LuY2Ga3O9 (P63cm), temperature: 300 by Boltzmann equation in r2SCAN → mean phonon thermal conductivity at 300 K calculated with the r2SCAN functional 12.1 W/mK, worst-direction phonon thermal conductivity k_ph at 300 K (Boltzmann transport, r2SCAN) 10.63 W/mK, κ_ph anisotropy ratio (max/min, 300 K, r2SCAN-BTE) 1.43, mean phonon Γ/ω at 300 K (r2SCAN BTE) 2.47 %, coherence fraction κ_C/(κ_P + κ_C) at 300 K from r2SCAN BTE calculations 4.99 %
Mg5Al6O14 (P-1), temperature: 300 by Boltzmann equation in r2SCAN → mean phonon thermal conductivity at 300 K calculated with the r2SCAN functional 11.8 W/mK, worst-direction phonon thermal conductivity k_ph at 300 K (Boltzmann transport, r2SCAN) 10.80 W/mK, κ_ph anisotropy ratio (max/min, 300 K, r2SCAN-BTE) 1.19, mean phonon Γ/ω at 300 K (r2SCAN BTE) 1.25 %, coherence fraction κ_C/(κ_P + κ_C) at 300 K from r2SCAN BTE calculations 10.65 %
ZnSiF6 (R-3), temperature: 300 by Boltzmann equation in r2SCAN → mean phonon thermal conductivity at 300 K calculated with the r2SCAN functional 5.1 W/mK, worst-direction phonon thermal conductivity k_ph at 300 K (Boltzmann transport, r2SCAN) 4.55 W/mK, κ_ph anisotropy ratio (max/min, 300 K, r2SCAN-BTE) 1.35, mean phonon Γ/ω at 300 K (r2SCAN BTE) 2.67 %, coherence fraction κ_C/(κ_P + κ_C) at 300 K from r2SCAN BTE calculations 5.24 %
CaB2C2 (I4/mcm), temperature: 300 by Boltzmann equation in r2SCAN → mean phonon thermal conductivity at 300 K calculated with the r2SCAN functional 35.0 W/mK, worst-direction phonon thermal conductivity k_ph at 300 K (Boltzmann transport, r2SCAN) 15.68 W/mK, κ_ph anisotropy ratio (max/min, 300 K, r2SCAN-BTE) 2.85, mean phonon Γ/ω at 300 K (r2SCAN BTE) 0.51 %, coherence fraction κ_C/(κ_P + κ_C) at 300 K from r2SCAN BTE calculations 1.09 %
BeB2C2 (Pmmn), temperature: 300 by Boltzmann equation in r2SCAN → mean phonon thermal conductivity at 300 K calculated with the r2SCAN functional 121.8 W/mK, worst-direction phonon thermal conductivity k_ph at 300 K (Boltzmann transport, r2SCAN) 41.57 W/mK, κ_ph anisotropy ratio (max/min, 300 K, r2SCAN-BTE) 3.91, mean phonon Γ/ω at 300 K (r2SCAN BTE) 0.43 %, coherence fraction κ_C/(κ_P + κ_C) at 300 K from r2SCAN BTE calculations 0.50 %
GeSiB7As7 (Pmm2), temperature: 300 by Boltzmann equation in r2SCAN → mean phonon thermal conductivity at 300 K calculated with the r2SCAN functional 205.4 W/mK, worst-direction phonon thermal conductivity k_ph at 300 K (Boltzmann transport, r2SCAN) 101.71 W/mK, κ_ph anisotropy ratio (max/min, 300 K, r2SCAN-BTE) 2.54, mean phonon Γ/ω at 300 K (r2SCAN BTE) 0.08 %, coherence fraction κ_C/(κ_P + κ_C) at 300 K from r2SCAN BTE calculations 0.09 %
wurtzite AlSb, temperature: 300 by Boltzmann equation in r2SCAN → mean phonon thermal conductivity at 300 K calculated with the r2SCAN functional 50.5 W/mK, worst-direction phonon thermal conductivity k_ph at 300 K (Boltzmann transport, r2SCAN) 48.91 W/mK, κ_ph anisotropy ratio (max/min, 300 K, r2SCAN-BTE) 1.05, mean phonon Γ/ω at 300 K (r2SCAN BTE) 0.18 %, coherence fraction κ_C/(κ_P + κ_C) at 300 K from r2SCAN BTE calculations 0.03 %; vs measured: AlSb (F-43m): thermal conductivity 0.6 W/(cm K) (298 K, lattice part)
Cs2PbSi (I41/a), temperature: 300 by Boltzmann equation in r2SCAN → mean phonon thermal conductivity at 300 K calculated with the r2SCAN functional 0.22 W/mK, worst-direction phonon thermal conductivity k_ph at 300 K (Boltzmann transport, r2SCAN) 0.20 W/mK, κ_ph anisotropy ratio (max/min, 300 K, r2SCAN-BTE) 1.11, mean phonon Γ/ω at 300 K (r2SCAN BTE) 5.51 %, coherence fraction κ_C/(κ_P + κ_C) at 300 K from r2SCAN BTE calculations 39.19 %